{"compound": "Zr2N2Se", "space_group": "P63/mmc", "system": "+0.5% biaxial strain in the (0001) plane", "method": "HISS", "lowest zone-center optical phonon frequency (negative if imaginary) [cm⁻¹]": 73.43}
{"compound": "ordered Rb2S0.5Se0.5", "space_group": "P4/mmm", "method": "PET-MAD-S 1.6+D3(BJ) (machine-learned potential)", "lowest zone-center optical phonon frequency (negative if imaginary) [cm⁻¹]": 53.78}
{"compound": "Cd3ZnSTe3", "space_group": "R3m", "system": "-1.5% biaxial strain in the (11-20) plane", "method": "PBEsol", "lowest zone-center optical phonon frequency (negative if imaginary) [cm⁻¹]": 22.89}
{"compound": "LaYCN2O2", "space_group": "P3m1", "system": "at 15 GPa", "method": "r2SCAN", "lowest zone-center optical phonon frequency (negative if imaginary) [cm⁻¹]": 97.44}